Calculated properties

When Co on the Sn site in rutile SnO2 in P42/mnm, #136 (spin-polarized, total moment 3 μB at charge state 0 and 4 μB at charge state -1, not the lowest-energy structure but a metastable one at charge state 0) is calculated with HISS (remark: such values missed their lab check), the emission bandwidth at 0 K for electron capture by a center of charge 0 is 0.61 eV.

We ran DD-r2SCAN on a vacancy of Zn in ZnTe in F-43m (in its lowest form at each charge) (remark: not checked against measurements) and found that its ΔV_rel (q = -2, E_F = E_V) is -16.5 Å³, its V_rel (q = -2, E_F = CBM) is -50.3 Å³, its slope of defect formation energy vs. (001) biaxial tensile strain, charge state -2, Fermi level at VBM is 48 meV/% and its linear coefficient of E_f(ε) for uniaxial stress in the [110] direction, ε > 0 in tension, charge state -2, ε_F at the VBM is 24 meV/%.

When Si-H bond scission in SiF3-H by OH⁻ with N(CH3)4⁺ in water (with 3 extra water molecules treated explicitly, 1 mol L⁻¹ preassembled etchant, via an associative pathway) is calculated with ωB97M-V/C-PCM//B3LYP-D4 (remark: this method missed its lab check; the change with temperature is unreliable; another path, with a much lower barrier, may be taken instead), the decadic logarithm of the Eyring–Polanyi rate per bond in s⁻¹ at 80 °C with the pre-formed etchant complex at 1 mol dm⁻³ is -3.8.

When the aqueous cleavage of the Si-O bond of Si(OSiH3)(OH)F-OSiH3 (a cluster model of SiO2) by HF with H3PO4 (3 further explicit waters, etchant at 1 mol/L, its parts already together, associative path) is calculated with LC-ωPBE-D3(BJ)/SMD//B3LYP-D4 (remark: this method missed its lab check), the ΔG(separated reactants → reactant complex) at 25 °C is 26.1 kJ/mol, the ΔG_TS1 referenced to the separate reactants (Si–F bond making and H transfer, T = 25 °C) is 40.1 kJ/mol, the TS2 free energy referenced to the free reactants (H-transfer step, T = 25 °C) is 34.9 kJ/mol, the Gibbs free energy of the second intermediate (adduct) relative to the separated reactants at 25 °C is 30.2 kJ/mol, the G_rel of the 3rd TS (Si-O bond-breaking step, T = 25 °C, zero at isolated reactants) is 39.4 kJ/mol and the product-complex free energy at 25 °C, referenced to the free reactants is 20.4 kJ/mol.

We ran rev-vdW-DF2//r2SCAN+rVV10 on the etch step (*N)2(*NH)Si(NH2) + HF(g) + HF(g) → (*N)(*NH)SiF(NH2) + *NH + HF(g) (HF breaking the Si-N back bond (to *N), with a second HF as the proton's relay) on β-Si3N4(0001) surface with 6.0 NH2 and 6.0 NH groups per nm² (1.50 nm² supercell) (remark: not checked against measurements; a proton is already shared or passed in the adsorbed state) and found that its co-adsorption energy of both molecules before reaction (negative if bound) is -1.50 eV.

We ran r2SCAN on an In atom (neighbours O at 2.02, 2.06, 2.10, 2.16 and 2.28 Å; nearest metal Ga at 3.11 Å; 2.38 Å from the defect) at an O vacancy (charge +2; the missing O was bonded to 1 In and 2 Ga; nearest metals In at 2.4 Å, Ga at 2.5 Å, Ga at 2.6 Å, Ga at 2.8 Å and Ga at 3.2 Å) in non-crystalline In-Ga oxide of metal composition In:Ga = 1:2 (remark: not checked against measurements; a learned potential made the glass; includes a lasting rearrangement of the glass; without the cell's charged background, about 0.2 eV higher per unit of positive charge; with the core hole its sign may differ) and found that its In 1s XPS binding energy shift (initial-state approximation) referenced to the mean of all In sites in the defect-free film is -0.20 eV and its initial-state indium 1s core-electron binding energy minus that of the same atom without the defect is 0.45 eV.

When aqueous-phase rupture of the Zr–N linkage in ZrF3-NHZr(OH)3, a molecular model of surface-oxidised zirconium nitride, by H2O2 whose O–O bond stays unbroken (3 additional explicit waters, etchant concentration 1 mol/L, via initial coordination of the entering group to the metal) is calculated with r2SCAN-D4/SMD//B3LYP-D4 (remark: this method missed its lab check; the change with temperature is unreliable; the metal has fewer neighbors than in many solids, so may react far more easily than its film; the metal may hold too few waters; ωB97M-V's barriers on metals are below measured ones; forms with a further bridge, which can be much lower, were left out), the log10 of the Eyring rate constant per bond (s⁻¹) at 80 °C and 1 M etchant is 4.2.

When an isolated [100] wire in vacuum, 0.59 nm in diameter, of ZrSi2 in Cmcm, #63 (6 atoms per unit cell, composition Zr2Si4) is calculated with r2SCAN (remark: magnetic here, unlike the bulk, perhaps spuriously), the maximum magnetic moment per atomic site is 0.15 μ_B, the minimum atomic magnetic moment m_min (negative when opposite to the largest moment) is -0.04 μ_B and the net magnetic moment per 6-atom cell (sum of atomic moments) is 0.32 μ_B.

We ran r2SCAN on a Ga vacancy near the interface between Al2SiO5 and GaN(0001) (1.5 Å into the GaN from interface 2, the N face, (000-1), of GaN against Al2SiO5, at a site bonded to 4 N, Fermi level at the VBM of GaN, against α-Ga) (remark: one site in one model; not checked against measurements) and found that its formation energy, charge state 0 is 6.85 eV, its formation energy, charge state -1 is 7.79 eV and its formation energy, charge state -2 is 9.31 eV.

We ran r2SCAN ΔSCF on a pair made of H at an interstitial site and Si on the La site in hexagonal La2O3 in P-3m1, #164 (charge +2, atom: O with 5 La at 2.40 to 2.79 Å, 3.7 Å from the defect) (remark: such values missed their lab check) and found that its O 1s BE shift referenced to the same crystallographic site in the pristine host is -0.08 eV, its O 1s XPS chemical shift vs. the mean of all oxygen sites in the defect-free crystal is -0.34 eV, its initial-state term of ΔE_B(O 1s) (defective minus perfect crystal, same site) is -0.17 eV and its core-hole screening component of the oxygen 1s XPS chemical shift vs. the same crystallographic site in the defect-free crystal is 0.09 eV.

When a pair made of a substitutional Mg impurity and a substitutional Be impurity in C in Fd-3m, #227 (charge -1, spin 1/2, about Cs symmetry, nucleus: Mg with 1 Be at 1.91 Å and 8 C at 1.94 to 2.57 Å, part of the defect, 2.01 Å from the atom with the most spin) is calculated with r2SCAN on HSE06 geometries (remark: the isotropic part lacks core polarization), the isotropic hyperfine constant a(²⁵Mg) is 8.06 MHz and the ²⁵Mg axial hyperfine parameter b (A∥ = a + 2b) is -3.40 MHz.

We ran rev-vdW-DF2 on Ni(tmeda)Cl2 adsorbed on Ni/Si-terminated NiSi(111) precovered with 5.2 Cl per nm² (1.54 nm² cell, tmeda: tetramethylethylenediamine) (remark: the layer rearranges into a higher form than its reference, and a lower one may exist; the search may have missed a lower arrangement of the layer) and found that its q_Bader(ads) is -0.28 e, its adsorbate-induced work function change is -1.83 eV and its highest harmonic vibrational frequency of the adsorbate is 3073 1/cm.

When a Hf atom (bonded to 4 O at 2.04 to 2.17 Å, 1 C at 2.07 Å and 1 N at 2.32 Å; bonded to the added C; 2.3 Å into the monoclinic HfO2(010) from the electrode's outer plane) at interstitial C (2.1 Å into the monoclinic HfO2(010) from the electrode's outer plane) in a stack of monoclinic HfO2(010) between TiN(001) electrodes is calculated with PBEsol ΔSCF on r2SCAN geometries (remark: atoms' shifts narrowly missed their lab check; one small model of the interface; the stack has a lower, rebuilt form; includes a wider rearrangement of the stack; atoms move off their sites; without the defect, a final state screened by an electron from the metal, up to 1 eV under the poorly screened one; the frozen core made Hf's shifts 21% too large in test molecules), the E_B(Hf 4f, with defect) − E_B(Hf 4f, same atom without defect) is -0.39 eV, the initial-state part of the defect-induced Hf 4f BE shift (same atom, with vs. without the defect) is -0.65 eV and the final-state (screening) contribution to the Hf 4f binding energy shift relative to the same atom in the defect-free structure is 0.26 eV.

We ran PBEsol on the band of the O-H stretch of hydrogen-bonded OH bonded to Si (2 modes per cell) at the reacting site before the step Hf-O-H* + AlMe3 → Hf-O-AlMe2* + CH4 (earlier: HfCl4 binds at O-H and loses Cl as HCl, then H2O replaces the grafted group's Cl with OH, releasing HCl (three times)) on α-cristobalite SiO2(101) with 4.9 single silanols per nm² (1.6 nm² cell) (remark: not checked against measurements) and found that its infrared intensity per cell for polarization perpendicular to the surface is 540 km/mol.

We ran DD-PBE0 on HSE06 geometries on a pair made of Be on the Ga site and Al on the Ga site in beta-Ga2O3 (q = 0, S = 1/2, 4-fold and 6-fold coordinated Ga sites with mean O–Ga distances of 1.84 and 2.00 Å, approximate C1 symmetry) and found that its summed spin population Σρ(Al) is 0.00 electrons, its summed spin population Σρ(Be) is -0.01 electrons, its summed spin population Σρ(Ga) is -0.02 electrons and its summed spin population Σρ(O) is 1.02 electrons.

When a Si atom (bonded to 3 O at 1.60 to 1.66 Å and 1 C at 2.03 Å; 1.2 Å from the defect's centre; 1.1 Å into the amorphous SiO2 from the interface at the C face (000-1) of 4H-SiC) at an O vacancy (charge 0; 0.7 Å into the amorphous SiO2 from the interface at the C face (000-1) of 4H-SiC) in a stack of 4H-SiC slab with SiO2-covered polar surfaces is calculated with HSE06 ΔSCF (remark: atoms' shifts narrowly missed their lab check; one small model of the interface; the frozen core made Si's shifts 12% too large in test molecules), the E_B(Si 2p, with defect) − E_B(Si 2p, same atom without defect) is -0.29 eV.

When tetragonal MoB is calculated with PBEsol (remark: not checked against measurements), the square of the intraband plasma energy along the a axis is 33.9 eV² and the ħ²ω_p² (Drude, E ∥ c) is 22.9 eV².

We ran CCSD(T)//ωB97X-D3(BJ) on the gas-phase dissociative electron attachment e⁻ + SbH2(OtBu) → SbH2⁻ + OtBu (remark: not checked against measurements) and found that its E_th (thermochemical, 0 K) is 1.49 eV.

We ran ωB97M-V//ωB97X-D3(BJ) on the gas-phase ion-pair formation e⁻ + MnCp(CO)(NCMe) → Mn(CO)(NCMe)⁺ (rearranged) + Cp⁻ + e⁻ (NCMe: acetonitrile) (remark: not checked against measurements; a ground state's spin is unsure) and found that its E_th (thermochemical, 0 K) is 6.60 eV.

We ran r2SCAN-D4/SMD//B3LYP-D4 on the SiF3-NHSi(NH2)3 + H3PO4 reaction in water (Si–N bond breaking, silicon nitride cluster model) (associative pathway, 3 additional explicit waters, etchant concentration 1 mol/L) (remark: this method missed its lab check) and found that its ΔG(separated reactants → reactant complex) at 25 °C is -13.2 kJ/mol, its relative Gibbs energy of TS1 (Si-O formation, 25 °C, separated reactants taken as zero) is 1.2 kJ/mol, its G(first intermediate, adduct) − G(separated reactants) at 25 °C is -43.8 kJ/mol, its ΔG(separated reactants → TS2) at 25 °C with 2 H transfers in TS2 is -15.2 kJ/mol, its Gibbs free energy of the second intermediate (adduct) relative to the separated reactants at 25 °C is -40.0 kJ/mol and its G_rel of the 3rd TS (Si-N bond-breaking step, T = 25 °C, zero at isolated reactants) is -26.8 kJ/mol.

When the reaction Ni(tmeda)Cl2(g) + 1/3 (CH3)2NNH2(g) → Ni(s) + tmeda(g) + 2/3 HCN(g) + 2 HCl(g) (tmeda: tetramethylethylenediamine) is calculated with r2SCAN+rVV10//rev-vdW-DF2 (remark: this method missed its lab check, putting depositions too far uphill), the electronic contribution to the reaction energy is 2.55 eV, the Gibbs free energy of reaction at 200 °C and 1 bar partial pressure of each gas is 0.43 eV, the Gibbs free energy of reaction at 300 °C and 1 bar partial pressure of each gas is 0.06 eV and the Gibbs free energy of reaction at 400 °C and 1 bar partial pressure of each gas is -0.31 eV.

When Ag_{i} diffusion in Hf in P63/mmc, #194 is calculated with r2SCAN, the magnetic moment of Ag at the transition state is 0 μ_B, the defect relaxation volume in the saddle-point configuration is 26.1 Å³ and the d_min(Ag-Hf) at the TS is 2.51 angstrom.

When a free-standing 1.19 nm thick (101) film of MoSi2 in I4/mmm (12 atomic layers, both faces Si-terminated and cut 0.99 Å above the next Mo layer, with 7.4 Cl atoms/nm² adsorbed in an ordered layer on the top face) is calculated with RPBE on rescaled r2SCAN geometries (remark: not checked against measurements; the adsorbed atoms are so close that they probably repel and overlap), the chlorine adsorption energy ΔE_ads per adatom (referenced to ½ Cl2, negative if favorable, without zero-point correction) is -1.94 eV.

We ran r2SCAN+rVV10 on the reaction O-H* + GaEt3 → O-GaEt2* + C2H6 (first ligand exchange) on a-InGaZnO4 surface with an areal OH density of 6.9 × 10¹⁴ cm⁻² (cell area 1.16 nm²) (remark: one patch of a glass that a learned potential made) and found that its saddle-point distance R(H···C) of the bond formed in the reaction is 1.35 angstrom, its saddle-point distance R(Ga···O) of the bond formed in the reaction is 3.04 angstrom, its TS bond length of the scissile O-H bond is 1.28 angstrom, its TS bond length of the scissile Ga-C bond is 2.26 angstrom and its lower bound on the imaginary barrier frequency ω‡ is 1025 1/cm.